Calculated properties

At the DFT-r2SCAN level, La8Sc7SbO24 (P-1) shows an electronic permittivity by r2SCAN of 4.85. According to DFT-r2SCAN, the (22-1) surface plane of LiSnTe2 (C2/c) has a work function of 4.60 eV. At the RPBE level, the (10-1) surface plane of Ta2S3 (P21/m) shows an adsorption energy of H by RPBE of 0.27 eV, an adsorption energy of OH by RPBE of -0.38 eV and an adsorption energy of H less that of OH by RPBE of 0.65 eV. At the r²SCAN+D4 level, the (0001) surface of La4P2I3 (P-3m1) shows a surface energy of 0.09 J/m². At the DFT-HSE06 level, Al2GeI8 (C2/m) shows a calculated least direct gap of 3.55 eV and a calculated band gap with spin-orbit coupling of 3.22 eV. At the DFT-r2SCAN level, Hf6Co7Al16 (Fm-3m) (non-spin-polarized) shows a volume of 14.5 Å³ per atom. According to DFT-r2SCAN, InAlTe3 (Cc) has an electronic permittivity by r2SCAN of 8.24. At the DFT-r2SCAN level, Y3PtGe2 (Pnma) shows a shear modulus of 46 GPa and a Young's modulus of 116 GPa. According to DFT-r2SCAN, BaPtZn (P63/mmc) has a density of 8.45 g/cm³, an energy above competing phases of -41 meV/atom, a cohesive energy of 3.80 eV/atom and a states at Fermi level of 0.39 per eV per atom. At the DFT-r2SCAN level, the (10-11) surface plane of Sc9Mg3O2 (P-3m1) (remark: on the Sc3O side of (10−11), with the saddle 0.15 eV below the gas) shows a barrier to splitting gaseous H2 in r2SCAN of 0 eV. According to DFT-r2SCAN, ordered Li2Mg0.5Hg0.5 (P-3m1) has an energy of formation of -0.20 eV per atom. At the DFT-r2SCAN level, MgAuZn2 (I4/mmm) shows a density of 9.33 g/cm³, an energy above competing phases of 57 meV/atom, a cohesive energy of 2.28 eV/atom and a states at Fermi level of 0.19 per eV per atom.